Simulation summary

Formula, Space group, Functional, Bottom of the unoccupied 4f states (r2SCAN+U) [eV], r2SCAN+U energy of the highest occupied 4f state [eV]
europium(II) chloride fluoride, "Pnma, No. 62", "r2SCAN+U, with Eu²⁺ and U = 5 eV", 13.2, 2.6
SrEuSn2O6, Cmmm, "r2SCAN+U, with Eu²⁺ and U = 5 eV", 12.4, 2.1
EuIBr, "P3m1, No. 156", "r2SCAN+U, with Eu²⁺ and U = 5 eV", 11.1, 0.7
europium hydride bromide, "P4/nmm, No. 129", "r2SCAN+U, with Eu²⁺ and U = 5 eV", 11.4, 1.0